amorphous InGaZnO4 of low density (5.24 g/cm³), In atom (bonded to 5 O; 3.79 Å from the defect) at an O vacancy holding two H (charge 0; as two H on metals; the missing O was bonded to 1 In, 1 Ga and 1 Zn; nearest metals Ga at 1.7 Å, Zn at 1.8 Å, In at 2.7 Å, Zn at 2.8 Å and In at 3.5 Å)
functional: r²SCAN
remark: such values missed their lab check, which had only other elements; a learned potential made the glass
C_Q(¹¹⁵In): 265 MHz
electric-field-gradient (EFG) asymmetry η: 0.45